Calculated properties

MgHfAgB3 [R-3m] by r2SCAN → formation energy per atom -0.58 eV atom⁻¹
AcNiGe2Si [I4mm] by r2SCAN → intrinsic resistivity at 300 K 13.2 μΩ·cm
BaBi3O4SeI [Pm], (001) surface by r2SCAN → surface energy σ 0.26 J/m2
Rh3AlBi2 [P-62m], spin-orbit: if heavy by the Boltzmann equation for a metal (r²SCAN, scaled by Ziman's formula, with PBEsol's spin-orbit correction) → electrical resistivity due to phonon scattering at 77 K in the Ziman approximation, using r2SCAN with any correction for spin-orbit interaction 5.38 μΩ·cm